Computed values

Compound, Case, Method, Remark, ¹⁷O NMR quadrupolar coupling parameter C_Q [MHz], η (EFG)
a-InGaZnO4 obtained at a quenching rate of 3 K ps⁻¹, "O atom (bonded to 2 In, 1 Ga and 1 Zn; 2.82 Å from the defect) at an O vacancy (charge 0; the missing O was bonded to 1 In and 2 Ga; nearest metals Ga at 1.5 Å, Ga at 1.7 Å, In at 2.4 Å, In at 3.2 Å and Ga at 3.6 Å)", r2SCAN meta-GGA, such values missed their lab check; a learned potential made the glass, 1.99, 0.81